Simulation summary

formula	symmetry	system	functional	remark	result
Si(110), with one H on each top Si atom	-	band of the antisymmetric C-H stretch of CH3 bonded to Si (6 modes per cell) at the reacting site after the step Si-H* + SiMe3(NMe2) → Si-SiMe3* + HNMe2, 1.3 nm² cell	PBEsol	the product may have lower forms	average length of the stretching bonds 1.103 Å
a-TiSi₂O₆	-	one H2 molecule, at one cell's bottleneck, in a ring of 3 Ti, 4 Si and 7 O atoms, centred 2.22 Å from the nearest atom of the undisturbed glass, closest contact H to O 2.05 Å	transition-state theory on r2SCAN+rVV10	not checked against measurements; a learned potential made the glass; uncertain by an order of magnitude or more; a real film may be far more permeable	decimal logarithm of the permeability P (mol m⁻¹ s⁻¹ Pa⁻¹) of that simulation cell in the dilute-gas limit at 25 °C -20.4; decimal logarithm of the permeability P (mol m⁻¹ s⁻¹ Pa⁻¹) of that simulation cell in the dilute-gas limit at 200 °C -17.7; decimal logarithm of the permeability P (mol m⁻¹ s⁻¹ Pa⁻¹) of that simulation cell in the dilute-gas limit at 400 °C -16.3; decimal logarithm of the permeability P (mol m⁻¹ s⁻¹ Pa⁻¹) of that simulation cell in the dilute-gas limit at 900 °C -14.7
amorphous gallium zinc oxide with an atomic Ga:Zn ratio of 1:1	-	O atom (bonded to 2 Ga and 1 Zn; 3.46 Å from the defect) at interstitial H (charge -1; as a hydroxyl; nearest metals Ga at 2.3 Å, Zn at 2.5 Å, Zn at 2.8 Å, Zn at 2.9 Å and Zn at 3.0 Å)	r²SCAN	such values missed their lab check; a learned potential made the glass; metals trap two of the electrons, and in HSE06 such forms are almost never as stable as charge +1; includes a lasting rearrangement of the glass; the sign means little, as η is near 1	C_Q(¹⁷O) 4.40 MHz; asymmetry parameter of the nuclear quadrupole interaction 0.92
bond scission in Mo(NH₂)(HF)F₂* to give Mo(NH₂)F₂* and HF* on a β-Mo₂N(001) slab terminated by Mo and N atoms	-	-	harmonic transition-state theory on optB88-vdW//rev-vdW-DF2	the same calculation in rev-vdW-DF2 missed its lab check on barriers	log10 k_f(200 °C) in s⁻¹ 11.0; log10 k_f(300 °C) in s⁻¹ 11.3; log10 k_f(400 °C) in s⁻¹ 11.5; log10 of the reverse rate constant in s⁻¹ at 300 °C, per site at unit coverages 10.1
m-ZrO₂ (001) slab in vacuum (P21/c, 2 cation layers)	-	in-plane lattice relaxed, with areas as cut, bare	r2SCAN+rVV10	not checked against measurements; the film left that phase as it relaxed, and what it became depends on the search	avg. bond length of surface O (CN = 2) 1.96 Å; mean QTAIM charge of surface O with 2 nearest-neighbour cations -1.22 e; avg. bond length of surface O (CN = 4) 2.23 Å; mean QTAIM charge of surface O with 4 nearest-neighbour cations -1.38 e
amorphous indium gallium oxide with an atomic In:Ga ratio of 3:1	-	O atom (bonded to 2 In and 1 Ga; 3.67 Å from the defect) at interstitial H (charge +1; as a hydroxyl; nearest metals Ga at 2.5 Å, In at 2.7 Å, Ga at 2.9 Å, Ga at 3.2 Å and In at 3.2 Å)	r²SCAN	not checked against measurements; a learned potential made the glass; without the cell's charged background, about 0.2 eV higher per unit of positive charge; with the core hole its sign may differ	initial-state contribution to the O 1s binding energy shift from the average over O atoms in the defect-free film 0.50 eV; change in the atom's initial-state O 1s binding energy on introducing the defect 0.02 eV
β-silicon nitride	-	substitutional germanium impurity at the nitrogen site, on the N site with 3 Si neighbours at a mean 1.73 Å, net spin 1 μB at charge 0 and 0 μB at charge -1, in a metastable form at charge -1	HISS	one charge is never the lowest (negative U)	offset ΔQ of the potential energy curve minima for charge states 0 and -1 0.92 amu^½ Å; maximum displacement of any atom between the q = 0 and q = -1 geometries 0.13 Å
LaCl₃(101̄0) facet	-	reaction La* + Cl* + Hhfac(g) → La(hfac)* + HCl(g) at a top La atom (originally bonded to 8 Cl), 1.96 nm² cell	HSE06-D3(BJ)//r2SCAN+rVV10	not checked against measurements	reaction energy for uptake of the ligand -0.13 eV
the (50-51) twin boundary in WC-type MoP	-	-	RPBE	not checked against measurements; a lower structure may exist; may depend on the cell's size	interfacial work of separation 2.59 J/m^2
hydroxylated (0001) surface of α-Al₂O₃ with a bridging OH density of 15.3 nm⁻²	-	surface O atom (bonded to H and 2 Al, and to Hf of the adsorbate; donating 2 H bonds to O; level with the adsorbate-free surface's top heavy atom; O-Al 1.88 to 2.03 Å, O-adsorbate Hf 2.20 Å) beside the adsorbed product of the step O-HfCl3* + H2O → O-HfCl2(OH)* + HCl (earlier: HfCl4 binds at O-H and loses Cl as HCl), coverage 0.73 per nm²	r2SCAN ΔSCF on r2SCAN+rVV10 geometries	its lab check passed, but had no case like this; the product may have lower forms	O 1s core ionization energy (relative to the vacuum level of the surface with no adsorbate, calibrated using one experimental peak) 536.28 eV; O 1s CLS relative to the substrate component 2.04 eV; ΔBE_initial(O 1s) vs. substrate peak 1.60 eV; final-state relaxation term in BE(O 1s) − BE(substrate O 1s) 0.44 eV
tetragonal calcium disilicide	-	r2SCAN structure	HSE06	-	Sharvin conductance per unit area through the (001) plane 0.244 ×10¹⁵ S/m²; Sharvin conductance per unit area through the (100) plane 0.366 ×10¹⁵ S/m²; Sharvin conductance per unit area through the (110) plane 0.405 ×10¹⁵ S/m²; Sharvin conductance per unit area through the (101) plane 0.358 ×10¹⁵ S/m²; Sharvin conductance per unit area through the (111) plane 0.401 ×10¹⁵ S/m²
zinc- and zirconium-codoped wurtzite GaN, with 16.7% and 16.7% of cation sites occupied, respectively	-	stress-free, one quasi-random Ga32Zn8Zr8N48 cell	PBEsol	not checked against measurements	open-circuit longitudinal sound velocity along the c axis 6.79 km/s
the aqueous equilibrium [Co(H2O)6]²⁺ + C4H4O4²⁻ ⇌ [Co(C4H4O4)(H2O)5] + H2O	-	ligand, in any protonation state: succinate	r2SCAN-D4/SMD//B3LYP-D4 with no outer waters	the same calculation in ωB97M-V/SMD missed its lab check; the method's mean absolute error on like measurements is 8.8 log units	lg K for complex formation at 25 °C 14.4
polar Pca2₁ phase of HfO₂ with 6.25 cat.% Mg and compensating vacancies on 3.12% of O sites	-	(001) film at 0% biaxial strain, one quasi-random Hf30Mg2O62 cell	r2SCAN+rVV10	-	unit-cell volume per cation site 33.07 Å^3; mean polar displacement of the anions from their fluorite sites 0.249 Å; mean in-plane stress (tensile positive) 0.1 GPa
amorphous InGaZnO4 of low density (4.75 g/cm³)	-	O atom (bonded to 1 In, 1 Ga and 1 Zn at 1.87 to 2.10 Å), defect-free, quenched sample 7	LAK on r2SCAN geometries	such values missed their lab check; a learned potential made the glass	C_Q(¹⁷O) 4.60 MHz
clean Ru(0001) surface	-	MoCl5 adsorbed on a full inhibitor layer of bis(dimethylamino)dimethylsilane (bound by SiMe2(NMe2)2 → SiC6H17N2* + ½ H2; 1.9 per nm²), 1.57 nm² cell, gas at 10 Pa	transition-state theory on optB88-vdW//r2SCAN+rVV10	not checked against measurements; the adsorbed precursor is ionized, so this holds only at about one per cell; with estimated vibrations	common logarithm of the fraction of sites occupied by the intact molecule at equilibrium at 400 °C, disregarding reactions 0.0
amorphous In₂O₃	-	In atom (neighbours O at 2.02, 2.11, 2.16, 2.20 and 2.47 Å; nearest metal In at 3.12 Å; 2.2 Å from the defect) at an O vacancy (charge +2; the missing O was bonded to 4 In; nearest metals In at 2.2 Å, In at 2.5 Å, In at 2.9 Å, In at 3.0 Å and In at 3.6 Å)	HSE06 ΔSCF on r2SCAN geometries	not checked against measurements; a learned potential made the glass; without the cell's charged background, about 0.2 eV higher per unit of positive charge	In 3d core-level binding energy shift relative to the In average in the defect-free film 0.90 eV
CHFI + I⁻ channel of DEA to gaseous CHFI₂	-	-	r2SCAN-D4//ωB97X-D3(BJ)	not checked against measurements	thermodynamic threshold energy at 0 K -1.06 eV
AlMe2Cl adsorbed on bare tetragonal SrTiO3(001), SrO-ended	-	coverage 0.83 per nm², intact	ωB97M-V//r2SCAN+rVV10	not checked against measurements; the real surface's reconstruction is left out	ΔE_ads relative to ½ [Al(CH3)2Cl]2(g) -3.03 eV
a-Al₂O₃/1L-MoS₂ heterostructure	-	O atom (bonded to 4 Al at 1.90 to 1.96 Å; 6.5 Å into the amorphous Al2O3 from the interface) in a stack	HSE06 ΔSCF on HSE06+D3(BJ) geometries	atoms' shifts narrowly missed their lab check; one small model of the interface	O 1s CLS vs. mean BE inside a-Al₂O₃ 0.52 eV
TiN	Fm-3m	step along [010] on the (100) surface, unreconstructed, one layer high, from the vicinal (201) surface with terraces 4.2 Å wide	PBEsol	rough, as it depends on the slab's thickness; such dipoles came out smaller than the few measured ones	dipole moment per step-edge period μ_step (positive for a work function decrease) -0.018 D
monoclinic-phase HfO₂(001) capacitor with TaN(001) electrodes	-	Hf atom (bonded to 6 O at 2.02 to 2.64 Å and 1 N at 2.23 Å; 2.5 Å into the monoclinic HfO2(001) from the electrode's outer plane) in a stack	r2SCAN ΔSCF	atoms' shifts narrowly missed their lab check; one small model of the interface; the stack has a lower, rebuilt form; a final state screened by an electron from the metal, up to 1 eV under the poorly screened one; the oxide's binding energies are probably too high	shift in Hf 4f core-electron binding energy (CEBE) on going from HfF₄ gas (vacuum-level zero) to the solid (Fermi-level zero) -8.02 eV
gaseous ScH(vinyl)2	-	name: hydridodivinylscandium	binary-encounter-Bethe (BEB) theory on Hartree-Fock orbitals with an ωB97M-V threshold	not checked against measurements; Hartree-Fock's electronic state may differ from DFT's	total electron ionization (EI) cross-section maximum 13.8 Å²; electron energy E_max at peak ionization cross section 69 eV
bare (010) surface of β-Ga₂O₃	-	reaction Ga* + 3 HCl(g) + 2 PMe3(g) → Ga vacancy holding 3 H + GaCl3(PMe3)2(g) at a top Ga atom (originally bonded to 3 O), 1.37 nm² cell	r2SCAN+rVV10	not checked against measurements; the surface is metastable, as it has a lower form	net reaction energy per atom removed -6.37 eV